Calculated properties

r2SCAN gives orthorhombic VNi5Si3 (space group Pnma) an E_form of -0.49 eV per atom.